First-principles data

Crystal & System & Method & Remark & Result \\
\hline
substitutional Cl on the O site in amorphous Ga-Zn-O (Ga:Zn = 2:1) & O site, d(Ga–O) = 1.87, 1.90, 1.94 Å in the defect-free cell, E$_F$ = E$_{CBM}$, chemical potentials from ½Cl$_2$ and ½O$_2$ & DD-PBE0 & a learned potential made the glass; not checked against measurements; one site in one model & formation energy (charge +1) 3.54 eV; formation energy (charge -1) 2.81 eV \\
monoclinic HfO$_2$($\bar{1}$11) fluorinated to 18.3 F atoms/nm² & Al atom (in CH3Al; bonded to C, and to 3 F of the surface) of reacted AlMe3 (split into CH3Al (on F) and C2H6 (with no bond to the surface)), θ = 0.76 nm⁻² & r²SCAN ΔSCF on r²SCAN+rVV10 geometries & not checked against measurements; the surface is metastable, as it has a lower form; other products may be lower & core-level Al 2p3/2 binding-energy shift (relative to Al bonded to 3 C in gaseous AlMe3) 3.15 eV; initial-state part of the Al 2p3/2 shift (relative to Al bonded to 3 C in gaseous AlMe3) 3.81 eV; final-state (screening) part of the Al 2p3/2 shift (relative to Al bonded to 3 C in gaseous AlMe3) -0.66 eV \\
NaCl-type ZnO with Sr substituting 16.7% of the cations & cell and ions relaxed to zero stress, single Zn$_{40}$Sr$_8$O$_{48}$ SQS cell & r²SCAN+rVV10 & - & volume per cation site 22.27 Å³ \\
GaN (wurtzite), Be content 25% and Si content 25% of cation sites & fully relaxed, single Ga$_{24}$Be$_{12}$Si$_{12}$N$_{48}$ SQS, single domain & HSE06 & not checked against measurements & elastic constant C11 383 GPa; elastic constant C12 119 GPa; elastic constant C13 98 GPa; elastic constant C33 422 GPa; elastic constant C44 118 GPa \\